Q: What does r2SCAN+U+V give for CoWF6 (R-3) (element: W)?
A: The average Hubbard interaction ⟨U⟩ by the linear-response (LR) method at the r2SCAN level is 2.38 eV and the metal–ligand ⟨V⟩ (LR, r2SCAN) is 0.32 eV.

Q: What does r2SCAN+U+V give for KLiCoS2 (P2_1/c) (element: Co)?
A: The average Hubbard interaction ⟨U⟩ by the linear-response (LR) method at the r2SCAN level is 5.50 eV and the metal–ligand ⟨V⟩ (LR, r2SCAN) is 0.26 eV.

Q: What does r2SCAN+U+V give for Ag2CoSe2 (Ibam) (element: Co)?
A: The average Hubbard interaction ⟨U⟩ by the linear-response (LR) method at the r2SCAN level is 5.25 eV and the metal–ligand ⟨V⟩ (LR, r2SCAN) is 0.16 eV.

Task: estimate the r2SCAN+U+V result for NaFe2VS4 (Cm) (element: Fe).
Answer: average Hubbard interaction ⟨U⟩ by the linear-response (LR) method at the r2SCAN level 5.61 eV and metal–ligand ⟨V⟩ (LR, r2SCAN) 0.37 eV

Q: What does r2SCAN+U+V give for Mn2OCl2 (Fddd) (element: Mn)?
A: The average Hubbard interaction ⟨U⟩ by the linear-response (LR) method at the r2SCAN level is 5.03 eV and the metal–ligand ⟨V⟩ (LR, r2SCAN) is 0.27 eV.

Task: estimate the r2SCAN+U+V result for RbMnWBr6 (Pmma) (element: W).
Answer: average Hubbard interaction ⟨U⟩ by the linear-response (LR) method at the r2SCAN level 2.76 eV and metal–ligand ⟨V⟩ (LR, r2SCAN) 0.12 eV

Task: estimate the r2SCAN+U+V result for LiCoF4 (I41md) (element: Co).
Answer: average Hubbard interaction ⟨U⟩ by the linear-response (LR) method at the r2SCAN level 4.58 eV and metal–ligand ⟨V⟩ (LR, r2SCAN) 0.85 eV

Q: What does r2SCAN+U+V give for MgMnS2 (Pbcn) (element: Mn)?
A: The average Hubbard interaction ⟨U⟩ by the linear-response (LR) method at the r2SCAN level is 5.07 eV and the metal–ligand ⟨V⟩ (LR, r2SCAN) is 0.22 eV.

Task: estimate the r2SCAN+U+V result for CoMnF4 (Cmmm) (element: Mn).
Answer: average Hubbard interaction ⟨U⟩ by the linear-response (LR) method at the r2SCAN level 4.70 eV and metal–ligand ⟨V⟩ (LR, r2SCAN) 1.09 eV

Task: estimate the r2SCAN+U+V result for FePdF5 (P-1) (element: Pd).
Answer: average Hubbard interaction ⟨U⟩ by the linear-response (LR) method at the r2SCAN level 5.03 eV and metal–ligand ⟨V⟩ (LR, r2SCAN) 1.29 eV

Q: What does r2SCAN+U+V give for K2Mn3S4 (P2/c) (element: Mn)?
A: The average Hubbard interaction ⟨U⟩ by the linear-response (LR) method at the r2SCAN level is 5.06 eV and the metal–ligand ⟨V⟩ (LR, r2SCAN) is 0.18 eV.

Task: estimate the r2SCAN+U+V result for CsMn2F6 (Imma) (element: Mn).
Answer: average Hubbard interaction ⟨U⟩ by the linear-response (LR) method at the r2SCAN level 6.37 eV and metal–ligand ⟨V⟩ (LR, r2SCAN) 1.39 eV